Simulation summary

| Crystal | Symmetry | Functional | Density-of-states mass of the electrons [mₑ] | Electron mass in the lightest direction [mₑ] | Electron mass in the heaviest direction [mₑ] | Electrons' distance to the next band at their edge [eV] | Density-of-states mass of the holes [mₑ] | Hole mass in the lightest direction [mₑ] |
|---|---|---|---|---|---|---|---|---|
| Na₂PbF₆ | Immm, #71 | r²SCAN+rVV10 | 0.79 | 0.75 | 0.88 | 5.00 | 7.23 | 2.37 |